HSE06 predicts that hexagonal In3AuAl3Ge2 [P-62m, no. 189] (-1.2% biaxial strain in the (10-10) plane) has a theoretical energy gap of 0.0 eV.
SevenNet-0 (machine-learned potential) predicts that orthorhombic Ta2SnSe4 [Imm2, no. 44] has a minimum optical phonon frequency ω_min at the Γ point (imaginary modes negative) of 32.36 cm⁻¹.